Calculations on Sn6Rh4Ca in I-42m, No. 121 with r²SCAN yield an absorption cross section per unit volume of a small sphere in water from 400 to 700 nm of 10 μm²/μm³ and an absorption cross section per unit volume of a small sphere in water from 700 to 1350 nm of 4.4 μm²/μm³. Calculations on Al3Ni2La2 in C2/m, No. 12 with r²SCAN yield an absorption cross section per unit volume of a small sphere in water from 400 to 700 nm of 17 μm²/μm³ and an absorption cross section per unit volume of a small sphere in water from 700 to 1350 nm of 6.0 μm²/μm³.